Q: What does MACE-MPA-0 (machine-learned potential) give for rutile-type SiO2?
A: The relative energy vs. the C2221 polymorph is 205.0 meV atom⁻¹.